Computed values

[hybrid DFT (HSE06)] monoclinic HfO2 [P21/c], F on O's site next to Sn on Hf's site, in its lowest form at each charge (remark: not checked against measurements): charge-state -1 relaxation volume, Fermi level pinned to the valence band edge = 13.8 Å^3, Ω_rel for q = -1 with E_F at the conduction-band minimum = 13.7 Å^3, sensitivity of the defect formation energy to biaxial tensile strain in the (001) plane, charge state -1, electron chemical potential at the VBM = -221 meV/%, ∂E_form/∂ε for [100] uniaxial loading with free lateral relaxation, tensile strain positive, charge -1, Fermi energy at the VBM = -120 meV/%
[hybrid DFT (HSE06)] wurtzite OZn, substitutional As on the O site, ground-state structure at each charge state q (remark: not checked against measurements): charge-state -1 relaxation volume, Fermi level pinned to the valence band edge = 16.4 Å^3, Ω_rel for q = -1 with E_F at the conduction-band minimum = 13.9 Å^3, sensitivity of the defect formation energy to biaxial tensile strain in the (001) plane, charge state -1, electron chemical potential at the VBM = -146 meV/%, ∂E_form/∂ε for [100] uniaxial loading with free lateral relaxation, tensile strain positive, charge -1, Fermi energy at the VBM = -41 meV/%
[DFT-PBEsol] zincblende GeSi, interstitial Zn, ordered phase of the alloy, lowest-energy point on the hopping path (remark: a rival form or path lies close; not checked against measurements): charge-state +2 relaxation volume, Fermi level pinned to the valence band edge = 13.7 Å^3, Ω_rel for q = +2 with E_F at the conduction-band minimum = 7.5 Å^3
[DFT (r2SCAN)] w-AlN, substitutional Zr on the Al site, ground-state structure at each charge state q (remark: not checked against measurements): charge-state +1 relaxation volume, Fermi level pinned to the valence band edge = 8.7 Å^3, Ω_rel for q = +1 with E_F at the conduction-band minimum = 15.5 Å^3, sensitivity of the defect formation energy to biaxial tensile strain in the (001) plane, charge state +1, electron chemical potential at the VBM = -123 meV/%, ∂E_form/∂ε for [100] uniaxial loading with free lateral relaxation, tensile strain positive, charge +1, Fermi energy at the VBM = -44 meV/%
[DD-r2SCAN] monoclinic HfO4Zr [Pc], pair made of substitutional F on the O site and substitutional N on the O site, ordered alloy, ground-state structure in each charge state (remark: not checked against measurements): charge-state +2 relaxation volume, Fermi level pinned to the valence band edge = 5.4 Å^3, Ω_rel for q = +2 with E_F at the conduction-band minimum = 9.7 Å^3, sensitivity of the defect formation energy to biaxial tensile strain in the (001) plane, charge state +2, electron chemical potential at the VBM = -71 meV/%, ∂E_form/∂ε for [100] uniaxial loading with free lateral relaxation, tensile strain positive, charge +2, Fermi energy at the VBM = -5 meV/%
[DFT (r2SCAN)] CoSi [P213], Mg on Co's site: Ω_rel (supercell size: 216 sites) = 8.5 Å^3, separation between the defect atom and its nearest Si neighbour = 2.45 Å, off-center displacement of the Mg defect atom = 0.07 Å, Bader charge of the Mg defect atom = 1.61 e
[hybrid DFT (HSE06)] monoclinic O2Zr, substitutional Co on the Zr site, ground-state structure at each charge state q (remark: not checked against measurements): charge-state -2 relaxation volume, Fermi level pinned to the valence band edge = 0.9 Å^3, Ω_rel for q = -2 with E_F at the conduction-band minimum = 2.1 Å^3
[DFT (r2SCAN)] zincblende CSi, interstitial Zn, in the most stable geometry along its diffusion pathway (remark: not checked against measurements): charge-state +2 relaxation volume, Fermi level pinned to the valence band edge = 12.4 Å^3, Ω_rel for q = +2 with E_F at the conduction-band minimum = 11.5 Å^3
[DFT (r2SCAN)] cubic NTi [Fm-3m], V_Ti–Ar complex, Ar coordination: 6 N + 12 Ti (remark: rough, from a coarse k-mesh): relaxation volume = 11.6 Å^3
[DFT (r2SCAN)] beta-Ga2O3 [C2/m], substitutional Pd on the Ga site, ground-state structure at each charge state q (remark: not checked against measurements): charge-state -1 relaxation volume, Fermi level pinned to the valence band edge = 9.1 Å^3, Ω_rel for q = -1 with E_F at the conduction-band minimum = 1.9 Å^3
[r2SCAN (VASP)] cubic GaSb [F-43m], In_Ga at the (110) APB, defect charge of 0: defect relaxation volume away from the fault, in the bulk-like region = 11.5 Å^3
[DD-r2SCAN] wurtzite GaN [P6_3mc], substitutional As on the N site, ground-state structure at each charge state q (remark: not checked against measurements): charge-state +1 relaxation volume, Fermi level pinned to the valence band edge = 16.9 Å^3, Ω_rel for q = +1 with E_F at the conduction-band minimum = 22.9 Å^3, sensitivity of the defect formation energy to biaxial tensile strain in the (001) plane, charge state +1, electron chemical potential at the VBM = -312 meV/%, strain derivative of the defect formation energy for uniaxial stress along [100] (tensile strain positive), charge state +1, E_F at the VBM, minimum over defect orientations = -129 meV/%, maximum strain derivative of the defect formation energy over orientations, uniaxial tension along [100], charge state +1, Fermi level at the VBM = -56 meV/%
[r2SCAN (VASP)] GaAs [F-43m], B on Ga's site at the intrinsic stacking fault on (111), charge 0: defect relaxation volume away from the fault, in the bulk-like region = -21.1 Å^3
[hybrid DFT (HSE06)] Ge-I, pair made of a monovacancy and interstitial O, ground-state structure at each charge state q: charge-state -2 relaxation volume, Fermi level pinned to the valence band edge = -8.0 Å^3, Ω_rel for q = -2 with E_F at the conduction-band minimum = -24.4 Å^3, lower bound over defect orientations of the formation energy change per unit tensile biaxial strain in the (001) plane, charge -2, Fermi level at VBM = -4 meV/%, upper bound over defect orientations of the formation energy change per unit tensile biaxial strain in the (001) plane, charge -2, Fermi level at VBM = 149 meV/%, strain derivative of the defect formation energy for uniaxial stress along [110] (tensile strain positive), charge state -2, E_F at the VBM, minimum over defect orientations = -4 meV/%, maximum strain derivative of the defect formation energy over orientations, uniaxial tension along [110], charge state -2, Fermi level at the VBM = 149 meV/%
[hybrid DFT (HSE06)] beta-N4Si3, pair made of substitutional B on the Si site and substitutional O on the N site, ground-state structure at each charge state q (remark: not checked against measurements): defect relaxation volume for q = 0 = -4.3 Å^3, slope of the defect formation energy versus biaxial strain in the (001) plane (tensile positive) for charge state 0 = 14 meV/%, strain derivative of the defect formation energy for uniaxial stress along [100] (tensile strain positive), charge state 0, minimum over defect orientations = -45 meV/%, rate of change of the formation energy with uniaxial-stress tensile strain along [100], q = 0, highest value over orientations = 78 meV/%
[DFT (r2SCAN)] cubic NiSi2 [Fm-3m], substitutional W on the Si site (remark: the real crystal may never be dilute in its defects): Ω_rel (supercell size: 192 sites) = 4.3 Å^3, separation between the defect atom and its nearest Ni neighbour = 2.47 Å, Bader charge of the W defect atom = 0.62 e
[DFT (r2SCAN)] tetragonal SiZr2 [I4/mcm], Si on the Zr site: Ω_rel (supercell size: 192 sites) = -5.9 Å^3, separation between the defect atom and its nearest Si neighbour = 2.63 Å, off-center displacement of the Si defect atom = 0.47 Å
[DFT (r2SCAN)] cubic Ta [Im-3m], interstitial N: Ω_rel (supercell size: 216 sites) = 6.9 Å^3, separation between the defect atom and its nearest Ta neighbour = 2.02 Å, Bader charge of the N defect atom = -1.84 e
[DFT (r2SCAN)] cubic InP [F-43m], interstitial Al, in the most stable geometry along its diffusion pathway (remark: this method missed its lab check): charge-state +3 relaxation volume, Fermi level pinned to the valence band edge = 24.1 Å^3, Ω_rel for q = +3 with E_F at the conduction-band minimum = 65.2 Å^3
[DFT-PBEsol] hcp Ru, Cr substitutional (remark: this method missed its lab check): relaxation volume = -1.8 Å^3, strain derivative of the formation energy under tensile biaxial strain in the (001) plane = 56 meV/%, strain derivative of the defect formation energy under uniaxial tension along [100] = 21 meV/%
[hybrid DFT (HSE06)] diamond cubic Si [Fd-3m], pair made of a Ga substitutional and a monovacancy, in the most stable geometry along its diffusion pathway (remark: the same calculation in r2SCAN missed its lab check): defect relaxation volume for q = 0 = -8.2 Å^3
[DD-r2SCAN] α-Al2O3, pair made of an O vacancy defect and interstitial H, ground-state structure at each charge state q (remark: not checked against measurements): charge-state -3 relaxation volume, Fermi level pinned to the valence band edge = 15.5 Å^3, Ω_rel for q = -3 with E_F at the conduction-band minimum = -8.7 Å^3, sensitivity of the defect formation energy to biaxial tensile strain in the (001) plane, charge state -3, electron chemical potential at the VBM = -717 meV/%, strain derivative of the defect formation energy for uniaxial stress along [100] (tensile strain positive), charge state -3, E_F at the VBM, minimum over defect orientations = -402 meV/%, maximum strain derivative of the defect formation energy over orientations, uniaxial tension along [100], charge state -3, Fermi level at the VBM = -70 meV/%
[DFT-PBEsol] B2 AlNi [Pm-3m], Ni on the Al site (remark: not checked against measurements): relaxation volume = -3.2 Å^3, strain derivative of the formation energy under tensile biaxial strain in the (001) plane = 24 meV/%, strain derivative of the defect formation energy under uniaxial tension along [100] = 7 meV/%
[hybrid DFT (HSE06)] cubic AsB [F-43m], pair made of interstitial H and interstitial H, ground-state structure at each charge state q (remark: not checked against measurements): defect relaxation volume for q = 0 = 11.5 Å^3, slope of the defect formation energy versus biaxial strain in the (001) plane (tensile positive) for charge state 0 = -159 meV/%, strain derivative of the defect formation energy for uniaxial stress along [110] (tensile strain positive), charge state 0, minimum over defect orientations = -114 meV/%, rate of change of the formation energy with uniaxial-stress tensile strain along [110], q = 0, highest value over orientations = -42 meV/%